According to RPBE on r2SCAN+rVV10 geometries, a lone In atom on free-standing trigonal-prismatic (1H) monolayer MoS2 with two O replacing the stacked S pair of one column (remark: not checked against measurements) has an out-of-plane migration barrier through the layer from the landing site of 7.08 eV.

According to r2SCAN+rVV10//rev-vdW-DF2, the reaction PtCl2(CO)2* → PtCl2(CO)* + CO* on Si-terminated PtSi(011) (axes b < a < c) precovered with 3.8 CH3 per nm² (surface cell area 1.58 nm²) (remark: the same calculation in rev-vdW-DF2 missed its lab check on clean surfaces' barriers; only an estimate, as no saddle converged; further bonds break past the saddle) has a transition-state energy referenced to the vapor-phase reactant of -1.92 eV.

According to ωB97M-V//r2SCAN+rVV10, the ligand transfer O* + PF5 → O-PF4* + F*, which hands F to a top Mg atom (originally bonded to 5 O) on clean MgO(100) (1.41 nm² surface cell) (remark: not checked against measurements) has an energy of adsorption before the reaction step (negative if bound) of -2.86 eV.

At the LAK on r2SCAN geometries level, an O atom (bonded to 3 Ga at 1.86 to 1.97 Å) in amorphous Ga2O3 (defect-free, quenched sample 7) (remark: such values missed their lab check; a learned potential made the glass) shows a ¹⁷O QCC (C_Q) of 6.13 MHz.

According to LC-ωPBE-D3(BJ)/SMD//B3LYP-D4 with no outer waters, the aqueous equilibrium [Hf(OH)6]²⁻ + C3H6O3 ⇌ [Hf(C3H4O3)(OH)4]²⁻ + 2 H2O (ligand, in any protonation state: L-lactate) (remark: not checked against measurements, and ωB97M-V/SMD's mean absolute error on binding constants is 9.3 log units) has a log K at 25 °C of 14.9.

According to r2SCAN meta-GGA, the He_{i} defect in Pt (platinum) [Fm-3m] (a further low-energy defect structure, 6 Pt adjacent to the He atom, which lies 1.97 Å from the closest ideal Pt site) (remark: not checked against measurements; run without spin, though r2SCAN would give the crystal moments) has an E − E_ref (no ZPE, ref. = most stable site in r2SCAN, with He adjacent to 2 Pt) of 0.01 eV.

According to DD-PBE0 on HSE06 geometries, the W_{Si} defect in 3C-carborundum (3C polytype, charge +1, spin 1/2, about D2d symmetry, nucleus: Si with 4 C at 1.88 to 1.89 Å, 5.34 Å from the atom with the most spin, mean of 8 alike) has a Voronoi spin population of the atom of 0.001 electrons.

At the HSE06 hybrid DFT level, the B_{i} defect in α-quartz silicon dioxide [P3221] (net spin moment: 1 μB for charge 0, 0 μB for charge -1, metastable defect configuration for charge 0) (remark: one charge is never the lowest (negative U); one vibration describes it poorly; such values missed their lab check) shows a Huang-Rhys parameter for charge state 0, from the relaxed geometry of charge state -1 of 39, an effective phonon energy ħΩ in charge state 0, along the 0/-1 configuration coordinate of 32 meV, a Huang-Rhys parameter for charge state -1, from the relaxed geometry of charge state 0 of 41, an effective phonon energy ħΩ in charge state -1, along the 0/-1 configuration coordinate of 43 meV and a luminescence band width at 0 K for capture of a hole by the defect with charge -1 of 0.58 eV.